DFT results

The band of the bend of OH bonded to Si (mixed with the Si-O stretch of OH bonded to Si; 3 modes per cell) at the reacting site after the step Al-O-H* + HfCl4 → Al-O-HfCl3* + HCl (earlier: AlMe3 monomer binds at O-H and loses Me as CH4, then H2O replaces the grafted group's Me with OH, releasing CH4 (twice)) on α-cristobalite SiO2(101) with a single-silanol density of 4.9 nm⁻² (1.6 nm² cell) was studied in r2SCAN+rVV10 (remark: such values missed their lab check in r2SCAN+rVV10; the product may have lower forms), where its intensity-weighted average harmonic wavenumber equals 878 1/cm.
Within HSE06, fluorine in an interstitial position next to substitutional nitrogen on the oxygen site in monoclinic ZrO2 (charge -1, spin 1/2, on the O site with 3 Zr at a mean 2.09 Å, about C1 symmetry, nucleus: Zr with 6 O at 2.05 to 2.32 Å and 1 N at 2.18 Å, 2.18 Å from the atom with the most spin) (remark: this charge is never the stable one; the isotropic part is numerically unsure by about 3 MHz; the isotropic part lacks core polarization) is found to have an a_iso(⁹¹Zr) of 9.27 MHz.